anti-CdCl2-type Cs2O (R-3m, #166) by r2SCAN+rVV10 → bulk modulus 14 GPa
PbSnTe2 (P4/mmm) by r2SCAN+rVV10 → mean electron mass 0.16 electron masses
Ba2NiSbN (P4/mmm) by r2SCAN+rVV10 → states at the Fermi level 0.32 per eV per atom
K2Ba3Cu2Sb2S10 (C2/m) by r2SCAN+rVV10 → energy of formation -1.24 eV per atom
K4LiPa3Te8 (R-3m, #166) by r2SCAN+rVV10 → magnetisation 0.082 T, spin polarisation at Fermi level 100 %
HfNbSnB (P-3m1, #164) by DFT (r2SCAN) → electrons per atom (filled shells, Sn 5p) 2.7, band centre from the Fermi level (filled shells, Sn 5p) -2.95 eV, electrons per atom (filled shells, B 2p) 2.5, band centre from the Fermi level (filled shells, B 2p) -2.46 eV
MgMnCrS4 (C2/c) by DFT (r2SCAN) → net moment 0.00 μB per atom
K3ThU2O9 (P3m1, #156) by hybrid DFT (HSE06) → calculated band gap 2.81 eV
NbCo5 (Cmmm) by DFT (r2SCAN) → permittivity at 633 nm (ε1) 5.1, permittivity at 633 nm (ε2) 38
TaVGeC (P-6m2, #187) by DFT (r2SCAN) → plasma frequency 4.04 eV, rms Fermi velocity 4.54 ×10⁵ m/s, resistivity times mean free path 15.9 ×10⁻¹⁶ Ω m², lowest plasma frequency 3.57 eV, highest plasma frequency 4.26 eV, resistivity times mean free path along best axis 14.4 ×10⁻¹⁶ Ω m²
Ti3TaNb4 (Immm, #71) by DFT (r2SCAN) → bulk modulus 147 GPa
La3CdAlS7 (P6_3, #173) by hybrid DFT (HSE06) → calculated band gap 3.34 eV